Compound  System  Theory  Remark  Result
single gas-phase pair of neutral I and W atoms  lowest electronic state found, classical scattering by the repulsive part of the potential, W striking I at rest, by laboratory energy  scalar-relativistic r2SCAN  not checked against measurements  S_n(E = 245 eV) 695 eV Å²; S_n(E = 735 eV) 1340 eV Å²; S_n(E = 2449 eV) 2530 eV Å²; S_n(E = 7346 eV) 4260 eV Å²
Si(100)-(2×1), with one H on each dimer atom  etch step H2O2(g) → H2O (near the surface, with no covalent bond to it) + O (on a further Si and a further Si), with the surface's Si-Si parted (the first reaction of H2O2 near the Si-Ge back bond of (*Ge)2(*SiH)SiH; Ge in place of two of the site's Si neighbours), 1.18 nm² cell  transition-state theory on rev-vdW-DF2//r2SCAN+rVV10  r2SCAN+rVV10 missed its lab check on barriers; another bond may react more easily  lg(r/s⁻¹) per free surface site at 25 °C, starting from the gas at a pressure of 1 Torr -3.6; lg(r/s⁻¹) per free surface site at 250 °C, starting from the gas at a pressure of 1 Torr -1.2; lg(r/s⁻¹) per free surface site at 600 °C, starting from the gas at a pressure of 1 Torr 0.3; base-10 logarithm of the forward rate constant in s⁻¹ at 25 °C, with the adsorbed state as the initial state 2.7; base-10 logarithm of the forward rate constant in s⁻¹ at 250 °C, with the adsorbed state as the initial state 6.6; base-10 logarithm of the forward rate constant in s⁻¹ at 600 °C, with the adsorbed state as the initial state 8.6